Task: estimate the PET-OMAD-S+D3(BJ) (machine-learned potential) result for SnGeSiN<sub>4</sub> (Pm, No. 6).
Answer: cell volume per atom 12.4 Å^3/atom